Calculated properties

With r²SCAN+rVV10, we obtain for an electrically neutral 180° domain boundary in monolayer SnGeTe₂ (SnS type) whose upper half holds Ge and Te and lower half Sn and Te (inter-row starting position, two domain walls per 10 cells) (remark: not checked against measurements; the wall may be at a saddle, and functionals differ widely) a σ_DW (negative if stripe domains are more stable) of 63.52 meV/Å, a DW thickness via the steepest gradient between neighbouring rows of 5.5 Å and a ratio of the peak polar displacement between domain walls to that of the monodomain layer of 0.99. With r²SCAN+rVV10, we obtain for an electrically neutral 180° domain boundary in monolayer PbSnTe₂ (SnS type) whose upper half holds Sn and Te and lower half Pb and Te (started on a row with a lower metal, two walls per 10 cells) (remark: not checked against measurements; the walls overlap; the wall may be at a saddle, and functionals differ widely) a σ_DW (negative if stripe domains are more stable) of 6.15 meV/Å and a ratio of the peak polar displacement between domain walls to that of the monodomain layer of 0.70. With LDA, we obtain for a monolayer of NbOI₂-type TiOCl₂ containing an uncharged 180° domain wall (started between two chains, two walls per 4 cells) (remark: not checked against measurements; the wall may be at a saddle, and functionals differ widely) a σ_DW (negative if stripe domains are more stable) of 0.27 meV/Å, a DW thickness via the steepest gradient between neighbouring rows of 3.4 Å and a ratio of the peak polar displacement between domain walls to that of the monodomain layer of 1. Calculations on an uncharged 180° domain wall in an SnS-type monolayer of GeSe (at +4% strain along the armchair axis with the other axis held, started between two rows, two walls per 10 cells) with r²SCAN+rVV10 (remark: not checked against measurements; the wall may be at a saddle, and functionals differ widely) yield a σ_DW (negative if stripe domains are more stable) of 160.40 meV/Å, a DW thickness via the steepest gradient between neighbouring rows of 4.2 Å and a ratio of the peak polar displacement between domain walls to that of the monodomain layer of 1.03.